First-principles data

| crystal | symmetry | method | result |
|---|---|---|---|
| MgNiO4Pd | Imma | r²SCAN+U | atomic volume 10.9 A^3/atom |
| CrIn3Pt12 | P4/mmm | DFT (r2SCAN) | 3d orbital population per Cr atom (occupied states) 4.8; Cr 3d-band center vs. E_F (occupied states) -2.22 eV; 5d orbital population per Pt atom (occupied states) 9.0; Pt 5d-band center vs. E_F (occupied states) -3.29 eV; 5s orbital population per In atom (occupied states) 1.2; In 5s-band center vs. E_F (occupied states) -6.48 eV |
| Ba4MgSr4 | I4/m | DFT (r2SCAN) | mean Bader atomic volume of barium 49.2 Å^3; mean Bader atomic volume of strontium 63.4 Å^3; mean Bader atomic volume of magnesium 63.7 Å^3 |
| MnO6P2 | C2/c | r²SCAN+U | average partial charge on manganese by Bader partitioning 1.64 e; average partial charge on phosphorus by Bader partitioning 3.88 e; average partial charge on oxygen by Bader partitioning -1.57 e |
| Al2AuPd | P4/mmm | DFT (r2SCAN) | ω_p 7.62 eV; root mean square (RMS) electron velocity on the Fermi surface 12.7 ×10⁵ m/s; bulk resistivity × electron mean free path 11.1 ×10⁻¹⁶ Ω m²; smallest intraband plasma frequency 7.41 eV; plasma frequency along the direction where it is highest 7.73 eV; resistivity–mean free path product along the best axis 10.8 ×10⁻¹⁶ Ω m² |
| Sr2Pd6Ge | P-3m1 | DFT (r2SCAN) | unscreened free-carrier plasma energy ħω_p 4.21 eV; lowest of the three principal unscreened plasma energies 3.37 eV; lowest-energy plasmon 23.65 eV; LSPR quality factor −ε′/ε″ (λ = 633 nm) 0.05; solar absorptivity of the opaque material 44 %; light transmittance τ_v of a 10 nm layer 29 % |
| Cl5K2PbRb | Immm | r²SCAN+rVV10 shifted to the HSE06 gap | lowest photon energy with direct absorption coefficient α_dir ≥ 1 μm⁻¹ 4.07 eV; calculated absorption edge offset above E_g 0.09 eV; lowest photon energy with direct absorption coefficient α_dir ≥ 10 μm⁻¹ 4.07 eV; coefficient of direct absorption for 589 nm light 0.00 per μm; theoretical maximum power conversion efficiency of a 0.5 μm thick solar cell from direct absorption 0.0 % |
| ordered AgAlTe0.5Se1.5 | C2 | r²SCAN+rVV10 | electron effective mass 0.17 m0 |
| Ni6AlSb | P4/mmm | DFT (r2SCAN) | electronic density of states N(E_F) with SO coupling 0.62 per eV per atom |
| Ba2Br6NaTl | R3 | r²SCAN+rVV10 | hole eff. mass (ab plane) 14 m0; m*_h,∥c 5.0 m0 |
| EuCu2 | Imma | DFT (r2SCAN) | formation energy from the elements -0.11 eV per atom |
| Ga2MgRuSr | P4/mmm | DFT (r2SCAN) | magnitude of the Mg quadrupole coupling constant 20.8 MHz; max. NQR freq. (Mg) 6.25 MHz; V_zz at the Ru nucleus 3.37 ×10²¹ V/m²; asymmetry parameter of the electric field gradient at Ru 0.00; magnitude of the Ru quadrupole coupling constant 37.5 MHz; max. NQR freq. (Ru) 11.3 MHz |